Calculated properties

Calculations on CdHgZn2S4 [P3m1] (1 + 1 superlattice) with PBEsol yield a density of 5.391 g/cm³, a mean distance to the nearest neighbour of 2.375 Å, a lattice constant a of 3.940 Å, a lattice constant c of 13.10 Å, a mean distance from Cd to its 4 nearest neighbours of 2.488 Å and a mean distance from Hg to its 4 nearest neighbours of 2.516 Å.
Calculations on Hf2SiGeO8 [Cmmm, no. 65] (2:2 superlattice) with PBEsol yield a density of 7.717 g/cm³, a mean distance to the nearest neighbour of 1.883 Å, a lattice constant a of 6.414 Å, a lattice constant b of 6.558 Å, a lattice constant c of 11.98 Å and a mean distance from Si to its 6 nearest neighbours of 1.838 Å.
Calculations on NbSTe [R3m, no. 160] with PBE+D3(BJ) yield a density of 6.447 g/cm³, a mean distance to the nearest neighbour of 2.572 Å, a lattice constant a of 3.463 Å, a lattice constant c of 18.80 Å and a mean distance from Nb to its 6 nearest neighbours of 2.630 Å.
With PBE+D3(BJ), we obtain for NbWS2Se2 [Pm, no. 6] (2:2 superlattice) a density of 7.213 g/cm³, a mean distance to the nearest neighbour of 2.473 Å, a lattice constant a of 5.701 Å, a lattice constant b of 3.287 Å, a lattice constant c of 24.56 Å and a β of the conventional cell of 93.72 °.